rock-salt SnTe (Fm-3m) by SG4 → ΔHf -0.31 eV atom⁻¹ [measured: formation enthalpy -60.7 kJ/mol, or -0.315 eV/atom (298 K)]
orthorhombic InAlB4 (Pmma), 2 + 2 superlattice by HSE06 → mean atomic volume 10.0 Å³ per atom
orthorhombic Pd2FeMg (Pmmm) by TPSS (remark: not the ground state) → calculated energy band gap 0.00 eV
tetragonal Ru4CoMnSb2 (P4/mmm), 2 + 2 superlattice by v2-sregTM (remark: not the ground state) → average DOS within approximately ±0.4 eV of the Fermi level 0.597 states/eV per atom, spin polarization ratio near the Fermi energy 51.24 %, highest spin magnetic moment among all atomic sites 3.414 Bohr magnetons
tetragonal NiCoW2 (I4/mmm) by PBEsol → elastic modulus C12 291.6 GPa, elastic modulus C13 206.6 GPa, elastic modulus C33 423.9 GPa, elastic modulus C44 182.3 GPa, highest Γ-point phonon frequency of the simulation cell 236.3 1/cm, VRH Poisson's ratio 0.309
orthorhombic PbCdAsP (I2_12_12_1), 1 + 1 superlattice by PET-MAD-S 1.6 (machine-learned potential) → ΔHf -0.02 eV atom⁻¹
tetragonal Li2RbTlTeSe (P4mm), 1 + 1 superlattice by MACE-MPA-0 (machine-learned potential) → elastic modulus C44 1.17 GPa, highest Γ-point phonon frequency of the simulation cell 318.5 1/cm, VRH Poisson's ratio 0.340
Zr3Ta3Ir2 (R32) by r²SCAN → mean atomic volume 18.3 Å³ per atom
monoclinic Ba2Sr2SbBiO (Cm), 2 + 2 superlattice by HSE06 → ΔHf -1.65 eV atom⁻¹
tetragonal TiCo2Si2 (I4/mmm) by PBEsol → ΔHf -0.70 eV atom⁻¹
orthorhombic FeMnNi2 (Pmma), 2 + 2 superlattice by MEAM (force field) (remark: not the ground state) → bulk modulus K 169 GPa
BaAg2ZnGe (Imm2) by HSE06 → mean atomic volume 23.7 Å³ per atom
tetragonal HgCdOTe (P-4), 2 + 2 superlattice by PBEsol → ΔHf -0.40 eV atom⁻¹
rhombohedral NiCoTaSi3 (R3m) by PBEsol → average DOS within approximately ±0.4 eV of the Fermi level 0.268 states/eV per atom
LaFI2, ultrathin sheet, two layers, turned 180°, I over F by HSE06+D3 → calculated energy band gap 3.80 eV
ZnTi2N MAX phase by PBEsol → mean atomic volume 12.8 Å³ per atom
orthorhombic Ni5Fe (Cmmm) by r²SCAN → average DOS within approximately ±0.4 eV of the Fermi level 0.782 states/eV per atom, spin polarization ratio near the Fermi energy -64.12 %, highest spin magnetic moment among all atomic sites 3.118 Bohr magnetons
orthorhombic BiAg (Pmma) by mBEEF → R(589 nm) 69.06 %, 589 nm extinction coefficient 4.148, index of refraction at 193 nm 0.785, 193 nm extinction coefficient 1.965
Ca2Pd4SnGeSi2 (P4mm), 2 + 2 superlattice by AM05 → average DOS within approximately ±0.4 eV of the Fermi level 0.509 states/eV per atom
Ti6AgAu (F4132), 2 + 2 superlattice by r²SCAN → mean atomic volume 16.6 Å³ per atom
HfTiWAl2Ga (Cm), 1 + 1 superlattice by HSE06 → average DOS within approximately ±0.4 eV of the Fermi level 0.447 states/eV per atom
tetragonal ZrHfSc2N4 (P4/mmm), 1 + 1 superlattice by HSE06 → calculated energy band gap 0.00 eV
orthorhombic Sn2Ge2SPoTe2 (Cmm2), 2 + 2 superlattice by r²SCAN → mean atomic volume 29.7 Å³ per atom
orthorhombic Gd2B3C2 (Cmmm) by rev-vdW-DF2+U → average DOS within approximately ±0.4 eV of the Fermi level 0.290 states/eV per atom, spin polarization ratio near the Fermi energy -5.42 %, highest spin magnetic moment among all atomic sites 6.910 Bohr magnetons